Simulation summary

With PBEsol, we obtain for a 2D slab of InSb3Te6 (remark: doubtful) an ionization energy of 4.88 eV.
With PBE+rVV10L, we obtain for the (110) surface of half-Heusler TiPtGe (space group F-43m) (10.6 Å film) an ionization energy of 4.38 eV.